Computed values

Crystal  Theory  Result
CCH|Si5|H at +2.1% strain with 4×10¹² holes per cm²  Ours   (LDA, rigid bands)  Stark shift of the gap -20 meV; gate voltage 0.480 V; capacitance-equivalent thickness 2.24 nm
Br|Ge2|H at −0.45% strain with 19.35×10¹² holes per cm²  Ours   (LDA, charged gate)  Stark shift of the gap 28 meV; capacitance-equivalent thickness 1.38 nm
Cl|Ge2Si3|H at +1% strain with 8×10¹² holes per cm²  VASP (PBE, rigid bands)  Stark shift of the gap 162 meV
CH3|Ge4Si2|Br with 20×10¹² electrons per cm²  VASP (PBE, rigid bands)  Stark shift of the gap 161 meV; capacitance-equivalent thickness 1.73 nm